Computed values

GW (G0W0@PBE) gives CaPb₂Hf₃O₉ in #65 (at 4.5 GPa) a computed band gap of 3.50 eV. r2SCAN predicts that NaGaCl₃Br in #8 (-1.2% uniaxial strain along [010]) has a computed band gap of 4.57 eV. r2SCAN gives ZrRh₅ in #65 a computed band gap of 0.00 eV. r2SCAN-L predicts that NbAg₃ in #129 (-1.5% uniaxial strain along [001], other dimensions held) has a computed band gap of 0.00 eV. DD-PBE0 gives Cl in #12 a computed band gap of 4.61 eV. In the lab, HfO2 (monoclinic, P21/c) shows a band gap of 5.8 eV. HSE06 gives o-HfO₂ in #29 a computed band gap of 6.07 eV. HSE06 predicts that Rb6Bi2SC4O16 in Fd-3 has a computed band gap of 0.00 eV. LDA predicts that ordered Sn₀.₅Ge₀.₅InP₂ in #42 (-1.5% biaxial strain in the (001) plane) has a computed band gap of 0.00 eV. HSE06 predicts that Na₂PtC₆N₆ in #162 (+0.5% biaxial strain in the (0001) plane) has a computed band gap of 7.28 eV. In experiments on NiO (rock salt, Fm-3m), the band gap is 3.7 eV. MS-PBEl predicts that NiO in #139 (spins up-up-down) has a computed band gap of 1.37 eV. HSE06+D3(BJ) predicts that SbPSe in P4/nmm has a computed band gap of 0.00 eV. HSE06 predicts that 2H-BaNiO3 in P63/mmc has a computed band gap of 3.23 eV. evGW@r2SCAN gives In₂Ga₂B₄AsP₇ in #1 (P1 order with 26% unlike pairs) (remark: doubtful: a label or description may not fit the structure that was computed) a computed band gap of 0.98 eV. GW (G0W0@HSE06) gives BaSrCa₄O₆ in #12 a computed band gap of 5.13 eV. TPSS predicts that MoSe3 in Imma has a computed band gap of 0.00 eV. MS-B86bl predicts that Ba2Ir2Al7Cd in P2/m has a computed band gap of 0.00 eV. r2SCAN gives Y6P3As2Bi in C2/m a computed band gap of 0.00 eV. Experiment gives BN (hexagonal, P63/mmc) a band gap of 6.4 eV (approximate). vdW-DF3-opt1 gives BN in #42 a computed band gap of 3.35 eV. r2SCAN predicts that Mg3Lu4Al in P4/mmm has a computed band gap of 0.00 eV. r2SCAN+D3(BJ) predicts that SnPt₂S₃Se₃ in #156 (-1.6% biaxial strain in the (0001) plane) has a computed band gap of 0.88 eV. HSE06+D3(BJ) predicts that C₄H₆N₄O₃S₂ in #2 (-1% biaxial strain in the (100) plane) has a computed band gap of 4.42 eV. HSE06 predicts that Cd₂BiSbO₆ in #148 has a computed band gap of 2.81 eV. rVV10 predicts that CSe₂ in #205 (at 0.5 GPa) has a computed band gap of 2.05 eV. HSEsol gives NbP₂ in #191 a computed band gap of 0.00 eV.